## Bi₂GeSTe₃, 2D sheet, +3% uniaxial strain in its plane, at right angles to a shortest lattice vector
LDA results
computed smallest direct gap: 0.363 eV

## tetragonal intermetallic Fe₂CoNi (space group P4/mmm)
LDA results
density of states within about 0.2 eV of the Fermi level: 1.345 states/eV per atom
spin polarisation near the Fermi level: -77.21 %
largest spin moment on one atom: 2.643 μB

## trigonal PSe (space group P3̄m1)
PBE+D3(BJ) results
formation energy: 0.04 eV per atom

## trigonal AlBN₃Y (space group P3m1)
r²SCAN+rVV10 results
hole mass (harmonic mean over directions): 0.920 m_e

## orthorhombic N₂OTi₂ (space group Cmc2₁), +1% uniaxial strain along [100]
PBEsol results
computed band gap: 2.10 eV

## dhcp aluminum, at 3 GPa
LDA results
remark: without LO-TO splitting
highest zone-center phonon frequency: 348 cm⁻¹

## trigonal yttrium lutetium oxide (YLuO₃) (space group P3m1)
MACE-MPA-0 (machine-learned potential) results
elastic constant C44: 83.51 GPa
Poisson's ratio (Hill average): 0.357
longitudinal speed of sound in a polycrystal: 5.316 km/s
transverse speed of sound in a polycrystal: 2.506 km/s
elastic Debye temperature: 354.6 K

## hexagonal MoS₂Se₂W (space group P6̄m2)
optB86b-vdW results
remark: doubtful
hole mass (harmonic mean over directions): 0.821 m_e